First-principles data

Compound  Method  Transition-state C–N bond length for the bond being broken [Å]  Magnitude of the imaginary frequency at the transition state in the rigid-slab approximation [cm-1]  Bader charge on the adsorbate in the transition state (net) [e]  ZPE correction to Ea,fwd [eV]
the reaction CH3CNCH2* → CH3CN* + CH2* on Ni/Si-terminated NiSi(010) (axes b < a < c)  rev-vdW-DF2  2.32  223  -1.97  -0.12
fragmentation of adsorbed CH3NC(CH3)NCH into CH3NC(CH3)N and CH adspecies on Al-terminated NiAl(100)  rev-vdW-DF2  2.10  349  -2.71  -0.06